Simulation summary

ordered Hf0.5Zr0.5O2 (#7), F_O–N_O complex, polar orthorhombic phase, Hf and Zr in alternate (001) planes, charge -1, spin 1/2, on the O site with 1 Hf and 2 Zr at a mean 2.11 Å and the O site with 2 Hf and 2 Zr at a mean 2.19 Å, about C1 symmetry, nucleus: O with 2 Zr at 2.01 to 2.20 Å and 1 Hf at 2.08 Å, 2.2 Å from the atom with the most spin by HSE06 hybrid DFT → principal ¹⁷O hyperfine value (smallest in size) -0.99 MHz, principal ¹⁷O hyperfine value (middle in size) -1.43 MHz, principal ¹⁷O hyperfine value (largest in size) -12.5 MHz, core-polarization part of the isotropic ¹⁷O hyperfine coupling 2.16 MHz
rutile (TiO2), point defect Au_Ti, magnetic moment 1 μB in charge state 0 and 0 μB in charge state -1, metastable configuration in charge states 0 and -1 by HSE06 + one-dimensional multiphonon theory (remark: one charge is never the lowest (negative U); depends on the cell's size; a lower state was found; such values missed their lab check badly, and real capture can be far faster) → direct multiphonon capture cross-section at 300 K (electron capture at charge 0) 2.3e-18 cm², direct multiphonon capture cross-section at 150 K (electron capture at charge 0) 1.7e-18 cm², direct multiphonon capture cross-section at 450 K (electron capture at charge 0) 4.1e-18 cm², direct multiphonon capture coefficient at 300 K (electron capture at charge 0) 2.9e-11 cm³/s, activation energy of the capture cross-section near 300 K (electron capture at charge 0) 0.03 eV
interstitial C near the interface of SiO2 on the polar faces of 4H-SiC (model 3), 5.4 Å into the 4H-SiC from interface 2, the C face, (000-1), of 4H-SiC against SiO2, bonded to 1 C + 2 Si at charge +2, bonded to 4 Si at charge -2 by HSE06 hybrid DFT (remark: one site in one model; this method missed its lab check) → transition level above valence band of amorphous SiO2 (+1/0) 4.24 eV, transition level below conduction band of amorphous SiO2 (+1/0) 3.23 eV, transition level above valence band of 4H-SiC (0/-1) 2.67 eV, transition level below conduction band of 4H-SiC (0/-1) 0.47 eV, transition level above valence band of amorphous SiO2 (0/-1) 5.38 eV, transition level below conduction band of amorphous SiO2 (0/-1) 2.09 eV
Nb (#229), freestanding (110) thin film (t = 0.7 nm), 3 layers of atoms, upper face decorated with ordered nitrogen adatoms (6.4 nm⁻²), J ∥ [1-1-1], T = 300 K by PBEsol on rescaled r2SCAN geometries (remark: not checked against measurements) → ballistic conductance per width (Fermi level shifted by -0.2 eV) 8.79 G₀/nm, ballistic conductance per width (Fermi level shifted by -0.1 eV) 9.14 G₀/nm, ballistic conductance per width (Fermi level shifted by +0.1 eV) 9.19 G₀/nm, ballistic conductance per width (Fermi level shifted by +0.2 eV) 9.85 G₀/nm
reaction NiCpN* → Ni(Cp)* + N* on Al-terminated Ni2Al3(10-11) by rev-vdW-DF2 → Ni-N distance in the transition state (breaking bond) 2.07 Å, magnitude of the transition state's imaginary frequency (rigid slab) 99 cm-1, net Bader charge on the adsorbate in the transition state -3.24 e, zero-point correction to the forward barrier -0.01 eV
surface reaction SiH2Cl2* → SiH2Cl* + Cl* on silicon-terminated TaSi2(10-12) precovered with 7.9 CH3/nm², lateral cell area: 1.53 nm² by optB88-vdW//rev-vdW-DF2 (remark: the same calculation in rev-vdW-DF2 missed its lab check on clean surfaces' barriers; the surface itself rearranges; an adsorbed state may be short-lived; it may split as it lands; the layer has a lower arrangement that the search missed; the layer rearranges into a higher form than its reference, and a lower one may exist; the barrier may be far too high, as the top wasn't joined to the reactant; no saddle, as the path falls straight to the products; further bonds break past the saddle) → energy of the proposed path's top above the adsorbed reactant 2.45 eV
heavily doped AlSb (F-43m) with 1.56% substitution of Al by Ge ([Ge] = 2.7×10²⁰ cm⁻³), ordered doping with neutral centers, lattice parameters constrained to undoped r2SCAN+rVV10 values, excluding spin-orbit coupling by LAK on r2SCAN geometries (remark: not checked against measurements) → shift on doping of the lowest level into which the conduction band edge splits (minority spin) -0.255 eV, spectral weight of the lowest level into which the conduction band edge splits (minority spin) 11 %, shift on doping of the second-lowest level into which the conduction band edge splits (minority spin) 0.020 eV, spectral weight of the second-lowest level into which the conduction band edge splits (minority spin) 87 %
quartz (SiO2) (#154), Al_Si–Cu_i complex, net charge 0 e by r2SCAN meta-GGA (remark: such values missed their lab check) → initial-state Si 2p binding-energy shift from the perfect crystal (one atom 4.0 Å from the defect's centre) 0.47 eV, initial-state Si 2p binding-energy shift from the perfect crystal (one atom 4.1 Å from the defect's centre) 0.56 eV
otherwise H-covered Si(001)-2×1, band of the umbrella of SiH3 bonded to Si (one mode per cell) at the reacting site after the step Si2H6(g) → SiH3* + SiH3* (at the two atoms of one dimer (bare Si and bare C)), 2.4 nm² cell by rev-vdW-DF2 (remark: not checked against measurements; the product may have lower forms) → infrared intensity (per cell, field normal to the surface) 71 km/mol
ZrO2/SiO2 on Si(001), Si atom (bonded to 1 H at 1.48 Å, 2 O at 1.62 to 1.63 Å and 1 Si at 2.38 Å; bonded to the added H; 0.2 Å into the amorphous SiO2 from the Si/SiO2 interface at the channel's upper face) at interstitial H (charge 0; spin moment 1 μB; 1.3 Å into the amorphous SiO2 from the Si/SiO2 interface at the channel's upper face) in a stack by HSE06 ΔSCF (remark: atoms' shifts narrowly missed their lab check; one small model of the interface; the mean of any spin-split line; the frozen core made Si's shifts 12% too large in test molecules; includes this model's interface dipole) → core-level Si 2p binding-energy shift (relative to the mean line inside the Si without the defect) 1.94 eV
Sn at the coincidence interface of Ru(0001) with Ti(0001), one solute atom per 1.01 nm², matched at 16:13 surface cells, rotated by 13.9°, Ti strained by 2.2% and 2.2% by r2SCAN meta-GGA (remark: this method missed its lab check; an idealized interface, with no sites tried inside the Ti; the conductor would break within itself first) → Rice-Wang change in the work of separation per solute atom (negative if embrittling) (solute on the Ru fracture surface) -1.89 eV, change in the work of separation per area (solute on the Ru fracture surface) -0.30 J/m²
zinc blende AlN co-doped with 12.5% In and 12.5% La on the cation sites, zero stress, one Al36In6La6N48 special quasirandom structure (SQS) by HSE06 on r2SCAN+rVV10 geometries (remark: this method missed its lab check) → theoretical band gap (counting any defect levels) 3.1 eV
a bilayer of PtSSe (Se-Pt-S from the bottom) on PtSe2 in AbC AbC stacking, sites lettered from the bottom, anions in capitals, strained to a common lattice by rev-vdW-DF2 (remark: not checked against measurements) → electrostatic potential step (vacuum above minus below) -682.6 mV, interlayer shear mode of rigid layers 23.9 cm-1, interlayer breathing mode of rigid layers 24.0 cm-1
amorphous In-Zn oxide (In:Zn = 1:2), O atom (bonded to 3 In and 1 Zn at 1.99 to 2.43 Å), defect-free, quenched sample 7 by HSE06 on r2SCAN geometries (remark: such values missed their lab check; a learned potential made the glass) → quadrupole coupling C_Q of ¹⁷O 3.26 MHz
pristine MgO(100), ordered monolayer of the thiol C12H26S (R-SH → RS* + H*, R = dodecyl, H* on a surface anion), surface density 3.79 molecules per nm², 1 in each cell by rev-vdW-DF2 (remark: not checked against measurements; protons moved, so the layer isn't quite the equation's product) → reaction energy per molecule (from the uncoated surface and the gas, negative if favourable) -1.41 eV, reaction energy per area (from the uncoated surface and the gas, negative if favourable) -5.4 eV/nm²
amorphous indium gallium oxide with an atomic In:Ga ratio of 3:1, In atom (bonded to 5 O; 2.66 Å from the defect) at an O vacancy holding two H (charge +2; as one H on metal and a hydroxyl; the missing O was bonded to 3 In and 1 Ga; nearest metals In at 2.1 Å, Ga at 2.2 Å, In at 2.2 Å, In at 2.5 Å and In at 3.4 Å) by r2SCAN meta-GGA (remark: not checked against measurements; a learned potential made the glass; without the cell's charged background, about 0.2 eV higher per unit of positive charge; with the core hole its sign may differ) → initial-state In 1s binding-energy shift (relative to its element's mean in the defect-free film) 0.47 eV, initial-state In 1s binding-energy shift (relative to the same atom without the defect) 0.64 eV